Simulation summary

A (110)-oriented surface of Cu(NH$_{3}$)Cl [I2$_{1}$3] was studied in r2SCAN+rVV10, where its ionization energy equals 4.44 eV. Within anisotropic Eliashberg theory in r2SCAN, Tb$_{4}$N$_{3}$ [I4/mmm] is found to have a superconducting temperature by anisotropic Eliashberg theory in r2SCAN of 0.3 K. BeHgSn$_{2}$As$_{4}$ [I-42m] (temperature: 300) was studied in HSE06, where its share of the heat-carrying phonons' scattering that is by four-phonon collisions at 300 K by the Boltzmann equation in HSE06 equals 15.1 % and its free path beyond which half of the heat is carried at 300 K by the Boltzmann equation in HSE06 equals 97.4 nm. ScTe$_{2}$ [Pnma] was studied in r2SCAN+U+rVV10, where its volume equals 31.2 Å³/atom. YHg [Pm-3m] was studied in Eliashberg theory (on r2SCAN's linear response, with PBEsol's spin-orbit correction), where its Sommerfeld coefficient γ in r2SCAN, with any correction for spin-orbit coupling equals 4.53 mJ/(mol K²), its superconducting temperature by anisotropic Eliashberg theory in r2SCAN, with any correction for spin-orbit coupling equals 1.0 K, its electron-phonon coupling λ equals 0.57, its superconducting temperature by isotropic Eliashberg theory equals 1.0 K, its London penetration depth without defects equals 53 nm and its coherence length without defects in r2SCAN, with any correction for spin-orbit coupling equals 533 nm. Re$_{4}$As$_{5}$S$_{4}$ [F-43m] was studied in r²SCAN, where its net magnetic moment equals 0.00 μB/atom. Within anisotropic Eliashberg theory in r2SCAN, anti-CdI2-type dititanium oxide [P-3m1] is found to have a superconducting temperature by anisotropic Eliashberg theory in r2SCAN of 0.0 K. Within r2SCAN+rVV10, the (31-1) surface of Zn2Sn2SbP3 [C2] (remark: may be polar) is found to have a surface energy of 0.86 J/m2. Within HSE06, Bi$_{3}$AsSe$_{3}$ [P2$_{1}$/m] is found to have a formation energy of -0.23 eV/atom. Within r2SCAN's bands fitted to HSE06's (without spin-orbit coupling), CuGa$_{3}$P$_{2}$Se$_{2}$ [P-4m2] (temperature: 600, bands: hse06, carriers: holes, doping: 19) is found to have a band gap of the bands used, in HSE06 of 1.57 eV. Within r2SCAN0, Al9Si2O16(BO3) [Cm] is found to have a computed band gap of 8.08 eV. Within r²SCAN, GaTi$_{4}$N$_{3}$ [P6$_{3}$/mmc] is found to have a bulk modulus of 217 GPa. half-Heusler NbCoSb was studied in r²SCAN, where its largest atomic moment equals 0.63 μB, its magnetisation equals 0.22 T, its size of the spin polarisation at Fermi level equals 92 % and its lead of parallel spins over the best other order equals 22 meV per magnetic atom. The (114) surface of Be2SnSiP4 [I-4] was studied in r²SCAN (remark: may be polar), where its surface energy equals 1.19 J/m2. Zr$_{2}$AlSi$_{2}$ [Immm] was studied in r²SCAN, where its formation energy equals -0.79 eV/atom. Within r2SCAN+rVV10, AgCl2 [P-1] is found to have a formation energy of -0.56 eV/atom. Y4AgHg3 [I4/mmm] was studied in GGA-PBEsol, where its formation energy equals -0.55 eV/atom. Within r2SCAN+U, Ni$_{6}$O$_{7}$ [P-1] is found to have a computed least direct gap of 0.63 eV. Within Boltzmann equation in r2SCAN, with Be's mass set to 8.1, ZnBe3Se4 [R3m] (temperature: 300, mass of: Be, mass: 8.1) is found to have a share of the lattice thermal conductivity that is tunnelling between modes at 300 K by the Boltzmann equation in r2SCAN, with one element's mass changed of 0.89 %, a share of the heat-carrying phonons' scattering that is by four-phonon collisions at 300 K by the Boltzmann equation in r2SCAN, with one element's mass changed of 8.6 %, a free path beyond which half of the heat is carried at 300 K by the Boltzmann equation in r2SCAN, with one element's mass changed of 99.0 nm, a lattice thermal conductivity along a at 300 K by the Boltzmann equation in r2SCAN, with one element's mass changed of 31.68 W/(m K), a lattice thermal conductivity along b at 300 K by the Boltzmann equation in r2SCAN, with one element's mass changed of 31.68 W/(m K) and a lattice thermal conductivity along c at 300 K by the Boltzmann equation in r2SCAN, with one element's mass changed of 18.25 W/(m K). Na$_{2}$Mn$_{3}$O$_{7}$ [P-1] was studied in HSE06, where its computed band gap equals 3.45 eV. A (20-25)-oriented surface of Ag$_{2}$ZrTeO$_{6}$ [R-3] was studied in r²SCAN, where its surface energy equals 1.14 J/m2. Within HSE06, Li$_{5}$BiS$_{4}$ [P2/m] is found to have a computed band gap of 2.82 eV. Within r2SCAN+rVV10, Y2Ga [Pnma] is found to have a density of 5.31 g/cm³, an energy above competing phases of 35 meV/atom, a cohesive energy of 4.42 eV/atom and a states at Fermi level of 0.46 per eV per atom. Cs$_{2}$SnGe$_{3}$O$_{9}$ [P6$_{3}$/m] was studied in r²SCAN, where its density equals 5.09 g/cm³, its energy above competing phases equals -40 meV/atom and its cohesive energy equals 4.72 eV/atom. W$_{5}$Ge$_{3}$ [I4/mcm] was studied in r²SCAN, where its spin polarisation of the current, negative for the minority spin equals 0.00 %, its lowest plasma frequency of any direction equals 3.45 eV, its highest plasma frequency of any direction equals 3.57 eV, its resistivity times mean free path equals 13.6 10⁻¹⁶ Ω m², its resistivity times mean free path, along the best axis equals 12.9 10⁻¹⁶ Ω m² and its resistivity times mean free path, along the worst axis equals 15.2 10⁻¹⁶ Ω m². Er5Ge3C [P63/mcm] was studied in r²SCAN, where its width of the hyperbolic range of photon energy equals 0.00 eV, its chroma C* equals 4, its lightness L* equals 72, its redness a* equals -3, its yellowness b* equals -3 and its least plasma energy over polarisations equals 1.20 eV. Within r²SCAN, TiTa4W3 [P4/mmm] is found to have a density of 16.24 g/cm³, an energy above competing phases of 57 meV/atom, a cohesive energy of 7.55 eV/atom and a states at Fermi level of 1.07 per eV per atom. BaSnS$_{3}$ [Pnma] was studied in strained cells' levels (r2SCAN, without spin-orbit coupling), where its holes' deformation potential equals 1.7 eV. SrHgPb [P6$_{3}$mc] was studied in r2SCAN+rVV10, with independent particles, where its film's extinction coefficient k at 248 nm equals 2.18 and its film's refractive index n at 248 nm equals 1.11. NaSb$_{3}$O$_{4}$Br$_{2}$ [Amm2] was studied in HSE06, where its computed band gap equals 2.43 eV. Within r2SCAN+rVV10, MgBi2 [C2/m] is found to have a net magnetic moment of 0.00 μB/atom. Within r2SCAN+U, Ti$_{2}$VO$_{5}$ [P2$_{1}$/m] (remark: the magnetic order is undecided) is found to have a largest atomic moment of 1.50 μB, a magnetisation of 0.00 T and a lead of parallel spins over the best other order of -0.1 meV per magnetic atom.